DFT results

## amorphous SiO2 with 4.1 OH per nm², reaction O-[C5H15N2Si]* + HfCl4 → O-HfCl3* + [C5H15N2Si]Cl at a full inhibitor layer of tris(dimethylamino)(methyl)silane (bound by SiMe(NMe2)3 + H* → SiC5H15N2* + C2H7N; 1.4 per nm²), less one molecule per cell,, 1.45 nm² cell, gas at 10 Pa
transition-state theory on optB88-vdW//r²SCAN+rVV10 results
remark: not checked against measurements; one patch of a glass that a learned potential made; the slab has a lower form; with estimated vibrations
log10 of the net rate per site in s⁻¹ at 150 °C, for this reaction in the absence of competing ones: -9.2
log10 of the net rate per site in s⁻¹ at 250 °C, for this reaction in the absence of competing ones: -5.2
log10 of the net rate per site in s⁻¹ at 350 °C, for this reaction in the absence of competing ones: -4.2